DFT results

ZnSn₂O₅ (space group Cmcm), wavelength: 355, thickness: 2000, diameter: 80, bias: 5, gap: HSE06, bands: semilocal, electron mobility: 20, permittivity: 40, shift: -0.38; AMSET (on r2SCAN's bands) (remark: with an input set by hand); hole mobility in the photodiode 7.1 cm2/V·s